crystal  case  functional  remark  common logarithm of the net per-site reaction rate in s⁻¹ at 150 °C, competition from other reactions ignored  common logarithm of the net per-site reaction rate in s⁻¹ at 250 °C, competition from other reactions ignored  common logarithm of the net per-site reaction rate in s⁻¹ at 350 °C, competition from other reactions ignored
amorphous HfO2 with 6.7 OH per nm²  reaction O-H* + Hf(NMe2)4 → O-Hf(NMe2)3* + HNMe2 (Hf(NMe2)4 = tetrakis(dimethylamido)hafnium) at a full inhibitor layer of benzotriazole (bound by benzotriazole + OH* → C6H4N3* + H2O; 4.2 per nm²), 1.19 nm² cell, gas at 10 Pa  transition-state theory on r2SCAN+rVV10  not checked against measurements; a higher saddle may lie on the way; a surface atom is drawn up, over an unknown barrier; an unconfirmed saddle; one patch of a glass that a learned potential made; with estimated vibrations  -36.3  -30.4  -26.4